| compound | system | method | remark | stable charge state q at EF = EV (4H-SiC) [e] | stable charge state at the CBM of 4H-SiC [e] |
|---|---|---|---|---|---|
| near-interface oxygen vacancy at SiO₂/4H-SiC(112̄0) | within a-SiO₂, 0.6 Å beyond interface 1, first shell of 2 Si | HISS | one site in one model; shallow levels aren't counted | 2 | 0.00 |